Simulation summary

## BaSe₃V (P6₃/mmc), FM spin arrangement
LDA results
remark: doubtful: it includes the strain energy of another functional's geometry
formation energy: -1.22 eV per atom

## ordered In₀.₅Ga₀.₅Se₀.₅Te₀.₅ (P3m1)
PET-OMat-S (machine-learned potential) results
remark: doubtful: it includes the strain energy of another functional's geometry
formation energy: -0.40 eV per atom

## CuIn₃ (Immm)
GGA-PBEsol results
formation energy: 0.07 eV per atom

## Cd₆SSe₃Te₂ (P3m1)
GGA-PBEsol results
formation energy: -0.48 eV per atom

## half-Heusler ZrCoSb (F-43m)
GGA-PBE results
formation energy: -0.76 eV per atom

## SSe₂Zn₃ (Immm)
r²SCAN results
formation energy: -0.57 eV per atom

## KNiO₃Sr (Cmce)
PBE+U results
formation energy: -1.89 eV per atom

## Hg₃Ni₄Sn₃ (P2/m)
r²SCAN results
remark: doubtful: it includes the strain energy of another functional's geometry
formation energy: 0.03 eV per atom

## AuCl₄Ga (C2/m)
LDA results
remark: doubtful: it includes the strain energy of another functional's geometry
formation energy: -0.98 eV per atom

## ordered Ba₀.₅Sr₀.₅RuO₃ (P4/mmm)
GGA-PBEsol results
remark: doubtful: it includes the strain energy of another functional's geometry
formation energy: -1.85 eV per atom

## AuAlCl4 (C2/m)
SevenNet-0 (machine-learned potential) results
remark: doubtful: it includes the strain energy of another functional's geometry
formation energy: -0.96 eV per atom

## AlAs₂Sc (R3m)
GGA-PBEsol results
remark: doubtful: it includes the strain energy of another functional's geometry
formation energy: -0.56 eV per atom

## AsClCuSc (R3m)
PBE+D3(BJ) results
formation energy: -0.67 eV per atom

## ordered Hf₀.₅Zr₀.₅O₂ (P2₁/c)
LAK results
remark: doubtful: it includes the strain energy of another functional's geometry
formation energy: -3.86 eV per atom

## Cs₂F₆InTl (Fm3̄m)
GGA-PBE results
formation energy: -2.54 eV per atom

## ScTaPd2Pb2 (R3m)
r²SCAN results
remark: doubtful: it includes the strain energy of another functional's geometry
formation energy: -0.38 eV per atom

## C₃Mo₂NZr₂ (R3̄m)
GGA-PBE results
remark: doubtful: it includes the strain energy of another functional's geometry
formation energy: -0.46 eV per atom

## AlAs₃Ga₂ (P3m1), P3m1-ordered, unlike-pair fraction 17%
GGA-PBEsol results
remark: doubtful: it includes the strain energy of another functional's geometry
formation energy: -0.31 eV per atom

## O₃RuSr (Imma)
SevenNet-l3i5 (machine-learned potential) results
formation energy: -1.76 eV per atom

## S₄Se₄V₃W (P6̄m2)
LDA results
remark: doubtful: it includes the strain energy of another functional's geometry
formation energy: -0.88 eV per atom

## ordered Hf₀.₅Zr₀.₅GeO₄ (Pmm2)
GGA-PBEsol results
formation energy: -2.30 eV per atom

## LiMgSn (P6₃/mmc)
MACE-MPA-0 (machine-learned potential) results
formation energy: -0.25 eV per atom

## CuIr₄Pd (P4/mmm)
vdW-DF results
remark: doubtful: it includes the strain energy of another functional's geometry
formation energy: 0.76 eV per atom

## BLiSe₂ (R3m)
MACE-MPA-0 (machine-learned potential) results
formation energy: -0.31 eV per atom